DFT results

r2SCAN on HSE06 geometries predicts that antisite Ga on the As sublattice (GaAs) in zincblende gallium arsenide (charge +1, spin 3/2, about Td symmetry, nucleus: Ga with 3 As at 2.44 Å and 1 Ga at 2.56 Å, 2.56 Å from the atom with the most spin, mean of 4 alike) (remark: the ground state is unsure; the isotropic part lacks core polarization; in a test radical the isotropic part was over 25% off the all-electron value) has an isotropic ⁶⁹Ga hyperfine coupling a of 53.1 MHz and an axial ⁶⁹Ga hyperfine coupling b (A∥ = a + 2b) of 20.4 MHz.
HSE06 predicts that P at the N position (PN) in α-gallium nitride (charge +1, spin 1/2, about C1 symmetry, nucleus: Ga with 3 N at 1.90 to 1.92 Å and 1 P at 2.29 Å, 2.29 Å from the atom with the most spin) (remark: the isotropic part lacks core polarization) has an isotropic ⁶⁹Ga hyperfine coupling a of -129 MHz and an axial ⁶⁹Ga hyperfine coupling b (A∥ = a + 2b) of 29.3 MHz.
r2SCAN on HSE06 geometries predicts that a Si–vacancy defect pair (SiGa–VGa) in monoclinic gallium oxide (charge -1, spin 1/2, on the Ga site with 4 O at a mean 1.84 Å and the Ga site with 4 O at a mean 1.84 Å, about Cs symmetry, nucleus: Ga with 6 O at 1.91 to 2.12 Å, 2.01 Å from the atom with the most spin) (remark: this charge is never the stable one; the isotropic part lacks core polarization; in a test radical the isotropic part was over 25% off the all-electron value) has an isotropic ⁶⁹Ga hyperfine coupling a of -82.8 MHz and an axial ⁶⁹Ga hyperfine coupling b (A∥ = a + 2b) of 0.45 MHz.
PBEsol on HSE06 geometries gives a gallium–phosphorus divacancy (VGa–VP) in zincblende gallium phosphide (charge -1, spin 1/2, about Cs symmetry, nucleus: Ga with 4 P at 2.36 to 2.38 Å, 3.71 Å from the atom with the most spin, mean of 2 alike) (remark: this charge is never the stable one; the isotropic part lacks core polarization) an isotropic ⁶⁹Ga hyperfine coupling a of 26.4 MHz and an axial ⁶⁹Ga hyperfine coupling b (A∥ = a + 2b) of 2.06 MHz.